According to DFT (PBEsol), a neutral In vacancy in MgLaZnIn2 (space group I-4m2) (25-atom cell, from the pure elements) has an energy of formation of 0.74 eV.
At the r2SCAN+D3(BJ)-ATM level, a two-dimensional (2D) nanosheet of O5SeU (space group P21/m, no. 11) (2 layers) shows an IP of 7.36 eV.